Formula & System & Functional & Remark & Molecular ΔE$_{ads}$ (negative for binding) [eV] \\
\hline
bare Cu(111) & HfCl4 adsorbed on a full inhibitor layer of 1,2-ethanedithiol (bound by ethanedithiol → C2H5S2* + ½ H2; 6.1 per nm²), less one molecule per cell,, 1.48 nm² cell & rev-vdW-DF2//r²SCAN+rVV10 & not checked against measurements; the reference layer relaxed to a lower form & -1.10 \\
amorphous HfO2 with 6.7 OH per nm² & tetrakis(dimethylamido)hafnium adsorbed on a full inhibitor layer of (3-aminopropyl)triethoxysilane (bound by APTES + H* → SiC7H18NO2* + C2H6O; 1.7 per nm²), 1.19 nm² cell & HSE06-D3(BJ)//r²SCAN+rVV10 & not checked against measurements; one patch of a glass that a learned potential made & -0.96 \\
clean W(110) & H2 adsorbed on a full inhibitor layer of octylphosphonic acid (bound by OctPO3H2 → PC8H18O3* + ½ H2; 5.4 per nm²), supercell area of 1.48 nm² & rev-vdW-DF2//r²SCAN+rVV10 & r2SCAN+rVV10 missed its lab check on layers' densities and losses & -0.11 \\
bare C54-TiSi2(001) & H2O adsorbed on a full inhibitor layer of acetylacetone (enol) (bound by Hacac → C5H7O2* + H*; 2.6 per nm²), 1.57 nm² cell & RPBE//r²SCAN+rVV10 & r2SCAN+rVV10 missed its lab check on layers' densities and losses; includes a rearrangement of the surface; the slab has a lower form & -0.06 \\
clean (100)-oriented TiN surface & tricarbonyl(trimethylenemethane)ruthenium adsorbed on a full inhibitor layer of benzoic acid (bound by PhCOOH → C7H5O2* + ½ H2; 5.6 per nm²), supercell area of 1.78 nm² & r²SCAN+rVV10 & not checked against measurements & -0.43 \\
clean Ru(0001) & HfCl4 adsorbed on a full inhibitor layer of benzenethiol (bound by PhSH → C6H5S* + ½ H2; 1.9 per nm²), supercell area of 1.57 nm² & optB88-vdW//r²SCAN+rVV10 & not checked against measurements & -0.90 \\
amorphous MoO$_3$ with 4.1 × 10¹⁴ OH/cm² (model of Mo native oxide) & MoCl5 adsorbed on a full inhibitor layer of bis(dimethylamino)dimethylsilane (bound by SiMe2(NMe2)2 + H* → SiC4H12N* + C2H7N; 2.0 per nm²), supercell area of 1.46 nm² & optB88-vdW//r²SCAN+rVV10 & not checked against measurements; a structure isn't fully relaxed; one patch of a glass that a learned potential made & -0.92 \\
bare Mo(110) & Mo(CO)6 adsorbed on a full inhibitor layer of octylphosphonic acid (bound by OctPO3H2 → PC8H18O3* + ½ H2; 5.9 per nm²), 1.54 nm² cell & rev-vdW-DF2//r²SCAN+rVV10 & not checked against measurements & -0.31 \\